DFT results

Formula & Symmetry & System & Method & Remark & Result \\
\hline
polar o-phase (Pca21) Hf$_{0.5}$Zr$_{0.5}$O$_{2}$ (100) film with 6 layers of metal ions and vacuum on both sides & - & unpassivated surfaces, +1.5% equibiaxial strain, polar direction c, Hf and Zr ordered in alternate layers & one-shot HSE06 on r2SCAN+rVV10 orbitals and geometries & not checked against measurements & energy of the equally strained crystal that it was cut from relative to the bulk monoclinic (P21/c) phase without strain 87.9 meV per cation \\
amorphous phase of In-Ga-Zn-O with 1:2:1 cation stoichiometry & - & O atom (neighbours Ga at 1.85 Å (which has 4 O), Zn at 1.90 Å (4 O), Zn at 1.97 Å (5 O)), quenched, defect-free, sample ID 3, 1 eV broadening applied, energy calibrant: measured ZnO peak & LAK with a full core hole on r2SCAN geometries & not checked against measurements; a learned potential made the glass & peak cross-section of the O K-edge absorption (1st of 2 peaks) 1.23 Mb; peak cross-section of the O K-edge absorption (2nd of 2 peaks) 0.57 Mb \\
hydroxylated β-Ga2O3(010), with 5.8 terminal OH and 5.8 bridging OH per nm², after replacing 5.8 OH per nm² by Br & - & 1.37 nm² cell & r2SCAN+rVV10 & - & highest occupied level of the slab's upper half (relative to vacuum) -7.11 eV; lowest unoccupied level of the slab's upper half (relative to vacuum) -4.55 eV \\
H-terminated Si(111) (one H per surface Si atom) & - & recoil ejection of Si from the surface, kick along the outward normal to the Si atom, which has 4 Si-Si bonds to the surface and lies 2.26 Å below the highest atom, 1.15 nm² cell at 0 K & r²SCAN & - & mean length of its Si-Si bonds to the surface (before the kick) 2.35 Å \\
β-Si3N4(0001) with 6.0 OH and 6.0 NH per nm² & - & reaction O-H* + Ru(EtCp)(NC4H4) → O-Ru(EtCp)* + pyrrole (Ru(EtCp)(NC4H4) = (ethylcyclopentadienyl)(pyrrolyl)ruthenium), 1.50 nm² cell, gas at 10 Pa & transition-state theory on ωB97M-V//r2SCAN+rVV10 & r2SCAN+rVV10 missed its lab check on sticking probabilities; the slab has a lower form & Arrhenius activation energy of the reaction from the adsorbed state (250 °C) 1.33 eV; log10 of the rate constant of the reaction from the adsorbed state in s⁻¹ (250 °C) 0.4; log10 of the reverse rate constant in s⁻¹ (250 °C) 9.1; log10 of the reaction probability per collision (250 °C) -10.0 \\
hydrogenated amorphous silicon carbide (SiC:H) with 42% H (modelled as Si40C44H60) & - & reaction Si-Si + HCl → Si-Cl + H-Si of one molecule with one Si-Si bond, mean over 3 typical bonds & r2SCAN on r2SCAN+rVV10 geometries & barely checked against measurements; the glass is a bond-switching model; probably about 0.2 eV too low, to judge by coupled cluster on molecules; many such bonds gave no path & transition-state energy (relative to the free gas and the empty glass) 1.93 eV; activation barrier (from the molecule's lowest state beside the bond) 1.50 eV \\
dissociation of adsorbed NH$_{3}$ into adsorbed NH$_{2}$ and H on CH$_{2}$CHCH$_{2}$-precovered Mo(110) (2.7 CH$_{2}$CHCH$_{2}$ per nm²) & - & periodic surface cell of 1.12 square nanometres & harmonic transition-state theory on RPBE//rev-vdW-DF2 & the barrier may be too high, as the path starts above the reactants' lowest state; any barrier to entering the layer is left out & log10 of the reaction probability per collision from the gas (300 °C, if the layer doesn't block it) -8.4 \\
tetragonal MoSi$_{2}$ & I4/mmm, #139 & substitutional tin on the molybdenum site ($\mathrm{Sn_{Mo}}$) & r2SCAN + defect scattering theory & not checked against measurements; only the initial slope, as a whole at.% may add far less; may not be converged with the cell's size & residual resistivity in the dilute limit (averaged over directions) 339 μΩ cm per at.%; residual resistivity in the dilute limit (along a) 445 μΩ cm per at.%; residual resistivity in the dilute limit (along c) 127 μΩ cm per at.% \\
the gas-phase ligand exchange In(CH3)3 + BH3 → InH(CH3)2 + BH2CH3 & - & - & r2SCAN-D4//ωB97X-D3(BJ) & not checked against measurements & reaction enthalpy at 298 K -40.8 kJ/mol \\
α-cristobalite SiO2(101) with 4.9 single silanols per nm² & - & etch step (*O)3Si(CF3) + HF(g) → (*O)2SiF(CF3) + *OH (HF breaking the Si-O back bond), 1.63 nm² cell & r2SCAN+rVV10 & - & Si-F distance at the transition state (a bond that the reaction forms) 1.99 Å; O-H distance at the transition state (a bond that the reaction forms) 1.16 Å; F-H distance at the transition state (a bond that the reaction breaks) 1.20 Å; Si-O distance at the transition state (a bond that the reaction breaks) 1.78 Å; lower bound on the transition state's imaginary frequency 564 cm-1 \\
an adlayer of Cp on Al-terminated γ-TiAl(110) & - & 1.37 nm² cell & rev-vdW-DF2 & - & work function (2.9 per nm²) 4.40 eV; mean Bader charge per adsorbate (2.9 per nm²) -0.74 e; work function (3.7 per nm²) 4.26 eV; mean Bader charge per adsorbate (3.7 per nm²) -0.73 e \\
gas-phase dissociative ionization e⁻ + GeF(dmamp) → Ge(dmamp) + F⁺ + 2 e⁻ & - & dmamp: 1-dimethylamino-2-methyl-2-propoxo & PBE0-D3(BJ)//ωB97X-D3(BJ) & not checked against measurements & thermochemical threshold energy at 0 K 22.97 eV \\
monoclinic HfO$_{2}$(-111) hydroxylated to 2.3 bridged and 2.3 terminal OH groups/nm² & - & N atom (bonded to H, C and N; donating an H bond to O) of intact adsorbed 1,2,4-triazole, coverage 0.76 × 10¹⁴ cm⁻² & r2SCAN on r2SCAN+rVV10 geometries & - & Bader charge of N (ground state) -0.91 e; Bader charge of N (with the core hole, counting its charge) -0.96 e; adsorbate's gain of Bader electrons with the core hole (which overstates the charge transfer) 0.14 \\
wurtzite GaN co-doped with Zn (33.3% of cation sites) and Nb (16.7% of cation sites) & - & stress-free, Ga$_{24}$Zn$_{16}$Nb$_{8}$N$_{48}$ SQS supercell, one configuration & LDA & not checked against measurements & electromechanical coupling kt² 7.6 % \\
H-covered Si(001)-2×1, with one As atom in the nearest like top site that isn't bonded to the site & - & reaction H* + H* → H2(g) (recombinative desorption) at neighbouring atoms of two dimers in one row (Si-H and Si-H), As with no H attached, in-plane cell area 2.36 nm2 & transition-state theory on rev-vdW-DF2//r2SCAN+rVV10 & r2SCAN+rVV10 missed its lab check on barriers & log10 of the rate constant of crossing the barrier in s⁻¹ (400 °C) -1.3; log10 of the rate constant of crossing the barrier in s⁻¹ (600 °C) 2.3; log10 of the rate constant of crossing the barrier in s⁻¹ (800 °C) 4.5; log10 of the rate constant of crossing the barrier in s⁻¹ (1000 °C) 6.0 \\
orthorhombic TiSi$_{2}$ & Cmcm, #63 & $\mathrm{O_{i}}$ migration, [010] direction, where diffusivity is lowest & r2SCAN+rVV10 + harmonic transition-state theory on rescaled r2SCAN geometries and vibrations & not checked against measurements; most of the impurity would be trapped at vacancies, so a measured diffusivity would be lower; reaching this path from the most stable site may cost more & log10 of the diffusivity in m²/s (100 °C) -20.8; log10 of the diffusivity in m²/s (400 °C) -14.1; log10 of the diffusivity in m²/s (800 °C) -11.1; activation energy of diffusion (Arrhenius slope at 400 °C) 1.10 eV; log10 of the diffusion prefactor D0 in m²/s (400 °C) -5.9 \\